Calculated properties

detailed balance with unit sticking on rev-vdW-DF2 gives CH3/C54-TiSi2(111) (Si-terminated) (remark: this method missed its lab check on binding energies) a desorption rate constant at 200 °C, log10(k/s⁻¹) of -5.5, a desorption rate constant at 300 °C, log10(k/s⁻¹) of -1.7 and a desorption rate constant at 400 °C, log10(k/s⁻¹) of 0.9.